Calculated properties

DFT (LDA) predicts that rhombohedral In2NSb [R3m] has a density of states within about 0.2 eV of the Fermi level of 0.413 states/eV per atom. r2SCAN+D3(BJ) gives monoclinic NbSn2PtSe8 [P2/m] a mean distance from the Se site to its 3 nearest neighbours of 2.643 Å. MACE-MPA-0 (machine-learned potential) gives rhombohedral ordered Sn0.6Ge0.2Si0.2 [R3m] a shear modulus (Hill average) of 15.19 GPa, a Young's modulus (Hill average) of 41.05 GPa, an elastic constant C11 of 69.62 GPa, an elastic constant C12 of 37.54 GPa, an elastic constant C13 of 31.29 GPa and an elastic constant C33 of 74.98 GPa. MACE-MPA-0+D3(BJ) (machine-learned potential) predicts that spinel CdIn2O4 has a formation energy of -1.67 eV/atom. DFT (r2SCAN) predicts that CaIn2PbI3Br3 [P1] (remark: doubtful) has an electron effective mass of 0.79 m_e. hybrid DFT (HSE06) gives rhombohedral ordered In0.8Ga0.2N [R3m] an electron effective mass of 0.07 m_e. WC predicts that HfScAg8 [P4/m] has a volume of 17.3 Å³/atom. DFT (r2SCAN) gives rhombohedral BaRhSi2 [R-3m] a formation energy of -0.68 eV/atom. hybrid DFT (HSE06) predicts that orthorhombic Cd3Se2Te [C222] has a calculated band gap of 1.36 eV. DFT (r2SCAN) gives cubic Cu3AsTe4 [P-43m] (at 0.5 GPa) a lowest optical phonon at the zone centre (negative if imaginary) of 46.76 cm⁻¹. DFT-PBEsol gives trigonal HfNb3Mo2N6 [P3m1] a formation energy of -1.04 eV/atom. DFT-PBEsol gives TiTa2Pt [Ama2] a bulk modulus of 224 GPa. WC predicts that orthorhombic ordered Sr0.5Ca0.5Al [Amm2] has a calculated band gap of 0.00 eV. DFT (r2SCAN) gives trigonal Cd3ZnSTe3 [P3m1] a density of 5.479 g/cm³, a mean distance to the nearest neighbour of 2.662 Å, a lattice constant a of 4.429 Å, a lattice constant c of 14.58 Å and a mean distance from the Zn site to its 4 nearest neighbours of 2.679 Å. DFT (r2SCAN) predicts that AuInAg2 [P4/mmm] (on the lattice of AuInSn2) has a density of states within about 0.2 eV of the Fermi level of 0.377 states/eV per atom. HSE12s gives tetragonal YCoGe [P4/nmm] a volume of 18.1 Å³/atom.